First-principles data

ThS3 (Cmcm) by r²SCAN+rVV10 -> electron effective mass along [100] 0.30 mₑ, me* along c 6.5 mₑ, electron effective mass along the b axis 33 mₑ
Ba5MgIn2 (I4/mcm) by DFT-r2SCAN -> N(EF) 0.79 per eV per atom